DFT results

formula & space group & case & method & defect's donor level by HSE06, below the conduction-band bottom [eV] & defect's acceptor level by HSE06, above the valence-band top [eV] & defect's deepest level by HSE06, from the nearer band edge [eV] \\
\hline
β-V2O5 & P2_1/m & F(i) center & the study of a defect in HSE06 (on r2SCAN+rVV10's structures) & 1.12 & 2.28 & 1.17 \\